First-principles data

Q: What does HSE06 hybrid DFT give for Rb2(HF)(BF4)F (Cm)?
A: The calculated band gap is 8.95 eV.

Task: estimate the HSE06 hybrid DFT result for Cu2Se3O6 (P-1).
Answer: calculated band gap 0.71 eV

Q: What does r²SCAN+rVV10 give for Rb2USe2Br2 (I4/mmm)?
A: The calculated band gap is 0.71 eV.

Task: estimate the HSE06 hybrid DFT result for K4Pr3NpS8 (R-3m) (remark: 4f levels left out).
Answer: calculated band gap 1.82 eV

Q: What does HSE06 hybrid DFT give for FrLaS2 (R-3m)?
A: The calculated band gap is 3.28 eV.

Q: What does HSE06 hybrid DFT give for RbCaPbF7 (Cmcm)?
A: The calculated band gap is 5.14 eV.

Task: estimate the HSE06 hybrid DFT result for CuNi2Co3S8 (R3m).
Answer: calculated band gap 0.00 eV

Q: What does HSE06 hybrid DFT give for Na4Ga3Si3O12Cl (P-43n)?
A: The calculated band gap is 6.02 eV.

Task: estimate the r²SCAN+U result for Na2NiPoO6 (P-31c).
Answer: calculated band gap 2.02 eV

Q: What does HSE06 hybrid DFT give for YbRuGe (P4/nmm)?
A: The calculated band gap is 0.00 eV.

Task: estimate the HSE06 hybrid DFT result for C12H8AgF6N6P (P-1).
Answer: calculated band gap 1.60 eV

Q: What does r²SCAN+rVV10 give for Sr12P5N2 (C2/m)?
A: The calculated band gap is 0.00 eV.